Calculated properties

HSEsol run on ordered AlP0.5Sb0.5 in No. 160, (11-20) face, 6.2 Å film finished: CBM depth below vacuum = 4.90 eV
r²SCAN run on Ni2CuAl4 in No. 160, (11-20) face, 5.5 Å film (remark: doubtful: the k-mesh, or the interpolation on it, may be too coarse) finished: density of states N(E) averaged over approximately EF ± 0.2 eV = 0.567 states/eV per atom
PET-OMat-S+D3(BJ) (machine-learned potential) run on Ga5N3As2 in No. 5 finished: mean atomic volume = 15.3 Å3/atom
GGA-PBEsol run on BaBr2 in No. 157, neutral V_Ba defect (site 2 of 2), 27-atom cell, Br-rich (remark: doubtful) finished: formation energy = 1.23 eV
GGA-PBEsol run on Pt3S4Te2 in C2/m finished: unit-cell edge length a = 6.452 Å, b lattice parameter = 11.16 Å, lattice constant c = 5.117 Å, theoretical density = 8.743 g cm⁻³, average distance from each atom to its closest neighbor = 2.456 Å, conventional unit cell angle β = 93.54 deg
r²SCAN run on WRh3 in No. 194, (10-11) face, 9.6 Å film finished: density of states N(E) averaged over approximately EF ± 0.2 eV = 0.966 states/eV per atom
LDA run on Sc5AsTe5 in C2/m, neutral Sc vacancy (site 3 of 3), 33-atom cell, from the pure elements (remark: doubtful: it includes the strain energy of another functional's geometry) finished: formation energy = 2.33 eV
HSE run on Ti6PtGe2 in No. 189, (10-10) face, 12.4 Å film finished: calculated Eg = 0.00 eV
PET-OMAD-S (machine-learned potential) run on CaCuPtGe2 in No. 119, (100) face, 4.2 Å film finished: surface energy γ = 0.94 J/m2
r²SCAN run on Mg2Pd4AuBi in R-3m, (11-20) surface, 4.5 Å film finished: work function Φ = 4.14 eV
GGA-PBEsol run on MoRh6Ga in No. 123 finished: elastic constant C33 = 424.9 GPa, elastic constant C44 = 194.1 GPa, Hill-averaged Poisson ratio = 0.280, polycrystalline longitudinal sound velocity = 6.238 km/s, shear sound speed (polycrystalline) = 3.451 km/s, Debye temperature (elastic) = 478.5 K
r2SCAN+rVV10 run on Mn3PtS8 in No. 166 finished: maximum site-projected spin moment = 3.130 μ_B
PET-OMat-S (machine-learned potential) run on Y2Pd6B in No. 166 (remark: doubtful) finished: ΔHf = -0.84 eV atom⁻¹
r²SCAN run on BaIn2O4 in Fd-3m finished: ΔHf = -2.14 eV atom⁻¹
LDA run on Ca4Mg3 in No. 148 (remark: doubtful: it includes the strain energy of another functional's geometry) finished: ΔHf = -0.05 eV atom⁻¹
HSE run on Cr3Si-type Nb3Si, Cu_Nb defect, 1 in 24 finished: density of states N(E) averaged over approximately EF ± 0.4 eV = 0.694 states/eV per atom
r²SCAN run on CaMgGe in No. 62, P_Ge defect, 1 in 8 finished: calculated largest energy gap near the Fermi level = 0.253 eV, calculated highest occupied to lowest unoccupied eigenvalue gap = 0.000 eV
r²SCAN run on MoRuAl in No. 107, (110) face, 8.3 Å film finished: average distance from each atom to its closest neighbor = 2.546 Å, distance between the top and bottom atomic planes of the slab = 6.524 Å, shortest interatomic distance = 2.527 Å
HSE run on Sc2GaSn3, thin (001)-oriented layer, about 8 Å thick (on the ordered crystal's own axes), with Ge for the outermost Sn finished: work function Φ = 4.06 eV
HSE run on Mg2CdZn4O7 in No. 8, neutral V_Mg defect (site 1 of 2), 28-atom cell (remark: doubtful: the cell, or its vacuum, may be too small for this result) finished: calculated largest energy gap near the Fermi level = 0.837 eV
r²SCAN run on FeCo2Ni2 in No. 166, (0001) face, 10.1 Å film finished: magnetization M = 1.63 μB per atom
r2SCAN+rVV10 run on K2AuCoO4 in No. 38, (010) face, 11.1 Å film finished: magnetization M = 0.25 μB per atom
r2SCAN+D3(BJ) run on ordered SrAg2Sn0.5Ge1.5 in No. 115, neutral Ge_Ag defect (site 3 of 3), 30-atom cell finished: density of states N(E) averaged over approximately EF ± 0.4 eV = 0.366 states/eV per atom
HSE run on W2P3 in No. 12, (001) face, 7.6 Å film finished: work function Φ = 4.78 eV